We ran LC-ωPBE-D3(BJ)/SMD//B3LYP-D4 on the aqueous cleavage of the Si-O bond of Si(OH)3-OSi(OH)3 (a cluster model of SiO2) by acid hydrolysis with H3O⁺ (1 further explicit water, etchant at 1 mol/L, associative path) (remark: this method missed its lab check; with so few waters the separated reactants lie too high, so the etchant seems too reactive) and found that its free energy of the pre-reaction complex with respect to the isolated reactants at 25 °C is 24.4 kJ mol⁻¹, its Gibbs free energy of the intermediate (adduct) relative to the separated reactants at 25 °C is 76.7 kJ mol⁻¹, its ΔG(TS2, Si–O cleavage + H transfer) vs. separated reactants at 25 °C is 85.9 kJ mol⁻¹ and its ΔG(separated reactants → product complex) at 25 °C is 45.9 kJ mol⁻¹. When a Ga atom (neighbours O at 1.92, 1.97, 1.97, 1.99 and 2.05 Å; H at 1.72 Å; nearest metal Ga at 2.69 Å; 1.72 Å from the defect) at interstitial H (charge -1; as H on metal; nearest metals Ga at 1.7 Å, Ga at 1.8 Å, Ga at 2.6 Å, Ga at 3.2 Å and Ga at 3.4 Å) in amorphous Ga<sub>2</sub>O<sub>3</sub> (a-Ga<sub>2</sub>O<sub>3</sub>) is calculated with r²SCAN (remark: not checked against measurements; a learned potential made the glass; usually not the lowest form at this charge; without the cell's charged background, about 0.2 eV higher per unit of positive charge; with the core hole its sign may differ), the initial-state gallium 1s core-electron binding energy minus its mean value in the film without defects is -0.74 eV and the initial-state Ga 1s core-level binding energy shift relative to the same atom in the defect-free structure is -0.20 eV. When ZnO (P63mc) with Ge on 1.39% of the Zn sites (5.9×10²⁰ cm⁻³) (periodic array of neutral dopants, at the undoped r2SCAN lattice, no spin-orbit coupling) is calculated with r²SCAN (remark: the same calculation in HSE06 missed its lab check), the calculated ΔE<sub>g</sub> (undoped host, same electron density, jellium background) is -0.025 eV, the optical bandgap increase of the undoped host with as many excess electrons in a homogeneous neutralizing background is 1.335 eV, the electron effective mass from the plasma frequency (undoped host in jellium, same n) is 0.469 mₑ and the unscreened plasma frequency of the undoped host with the same number of electrons in a jellium background is 1.86 eV. We ran r2SCAN-D4/SMD//B3LYP-D4 on the aqueous cleavage of the Si-Ge bond of Si(OSiH3)3-GeH3 (a cluster model of SiGe under its native oxide) by HF (associative attack at 1 molar etchant, with 3 more water molecules included explicitly) (remark: this method missed its lab check; a structure keeps a stray imaginary mode) and found that its Gibbs free energy of the second intermediate (bond cleaved, new group on the central atom) relative to the separated reactants at 25 °C is 33.1 kJ mol⁻¹. When the boron-hydrogen pair (B<sub>Be</sub>–H<sub>i</sub>) in wurtzite BeO (defect charge -2, C1 point symmetry) is calculated with r²SCAN, the B-H bond distance at the defect site is 1.135 Å and the total spin moment m<sub>spin</sub> is 0 μB. We ran LAK ΔSCF on r2SCAN geometries on a Zn atom (with a share of the trapped electrons; neighbours O at 1.92, 1.94 and 2.02 Å; nearest metal In at 2.64 Å; 1.94 Å from the defect) at an O vacancy holding one H (charge -1; as H on metal; the missing O was bonded to 1 In, 1 Ga and 1 Zn; nearest metals In at 1.5 Å, Ga at 1.7 Å, Zn at 1.9 Å, Zn at 3.4 Å and Zn at 3.4 Å) in amorphous InGaZnO<sub>4</sub> with a low mass density of 5.24 g cm⁻³ (remark: not checked against measurements; a learned potential made the glass; metals trap two of the electrons, and in HSE06 such forms are almost never as stable as charge +1; without the cell's charged background, about 0.2 eV higher per unit of positive charge) and found that its E<sub>B</sub>(Zn 2p) − ⟨E<sub>B</sub>(Zn 2p, defect-free film)⟩ is -0.26 eV. When the complex formation step NH<sub>3</sub> + [Ir(NH<sub>3</sub>)<sub>4</sub>(H<sub>2</sub>O)<sub>2</sub>]³⁺ ⇌ [Ir(NH<sub>3</sub>)<sub>5</sub>(H<sub>2</sub>O)]³⁺ + H<sub>2</sub>O in aqueous medium is calculated with ωB97M-V/C-PCM//B3LYP-D4 with no outer waters (remark: the same calculation in ωB97M-V/SMD missed its lab check), the log K for binding at 25 °C is 12.4. When the unimolecular decomposition MoOF⁻ → F + MoO⁻ in vacuum is calculated with ωB97M-V//ωB97X-D3(BJ) (remark: not checked against measurements; a ground state's spin is unsure), the fragmentation energy at 0 K is 6.21 eV. When the gas-phase dissociative ionization e⁻ + Ta(NtBu)F → Ta(NtBu)⁺ + F + 2 e⁻ is calculated with PBE0-D3(BJ)//ωB97X-D3(BJ) (remark: not checked against measurements; a ground state's spin is unsure), the reaction threshold energy from thermochemistry at 0 K is 12.86 eV. We ran r2SCAN + transition-state theory on an O vacancy in amorphous In-Zn oxide (In:Zn = 1:3) (mean over samples) (remark: a learned potential made the glass; not checked against measurements) and found that its log10 D (cm²/s) at 100 °C, E<sub>F</sub> at the CBM, with trapping in charge state 0 is -17.8, its log10 D (cm²/s) at 200 °C, E<sub>F</sub> at the CBM, with trapping in charge state 0 is -14.3, its log10 D (cm²/s) at 300 °C, E<sub>F</sub> at the CBM, with trapping in charge state 0 is -12.0 and its log10 D (cm²/s) at 400 °C, E<sub>F</sub> at the CBM, with trapping in charge state 0 is -10.5. When H on O's site in rhombohedral YOF (space group R-3m) is calculated with r2SCAN with HSE06 band edges (remark: the carriers may be the host's own; this method missed its lab check on levels), the ZPL position for hole capture by a center of charge -1 is 5.50 eV, the relaxation energy for hole capture in charge state -1 is 1.50 eV and the spectral width of the emission at room temperature (h⁺ capture, initial q = -1) is 0.74 eV. When thermal ALD of Ir on Ir(111) from Ir(EtCp)(chd), then O2, then NH3 (doses: 10 Pa for 2 s then 100 Pa for 10 s then 100 Pa for 10 s, with 5 s purges, chd: 1,3-cyclohexadiene) is calculated with a mean-field microkinetic model on optB88-vdW//rev-vdW-DF2 (worse than guessing on published processes) (remark: this model missed its lab check; the model has no sink for the precursor's carbon, so any that stays limits growth), the lower bound of the atomic layer deposition temperature window, scanned over 50–400 °C is 300 °C. We ran transition-state theory on r2SCAN+rVV10 on the reaction [CHO2]* + Mo(CO)6 → [CHO2]Mo(CO)5* + CO at a full inhibitor layer of HCOOH (bound by HCOOH → CHO2* + ½ H2; 7.2 per nm²), less one molecule per cell, on clean Mo(110) (1.54 nm² slab cell, gas phase at 10 Pa) (remark: not checked against measurements; with estimated vibrations) and found that its log10 k in s⁻¹ for the product desorption step at 250 °C is 1.6 and its log10 of the reactive sticking coefficient at 250 °C is -12.9. When a C atom (in C9H24HfN3; bonded to 3 H and N; one of 3 alike) of the adsorbed product of the step O-H* + Hf(NEtMe)4 → O-Hf(NEtMe)3* + HNEtMe on hydroxylated α-Al2O3(0001), with 15.3 bridging OH per nm² (coverage 0.73 per nm²) is calculated with PBEsol ΔSCF on r2SCAN+rVV10 geometries (remark: not checked against measurements; the product may have lower forms), the C 1s core-level shift relative to C bonded to 3 H and one N in gas-phase Hf(NEtMe)4 is -1.45 eV. We ran PW6B95-D3(BJ)//ωB97X-D3(BJ) on the gas-phase protolysis Ir(MeCp)(chd) + N2H4 → Ir(NH2NH)(chd) + MeCpH (MeCpH: 1-methylcyclopentadiene, chd: 1,3-cyclohexadiene) (remark: the same calculation in ωB97M-V missed its lab check on transition metals' reaction enthalpies) and found that its ΔH<sub>rxn</sub> at 298 K is 156.7 kJ mol⁻¹. We ran r2SCAN-D4//ωB97X-D3(BJ) on the gas-phase DEA reaction TiOBr<sub>2</sub> + e⁻ → TiOBr + Br⁻ (remark: not checked against measurements) and found that its reaction threshold energy from thermochemistry at 0 K is 0.78 eV.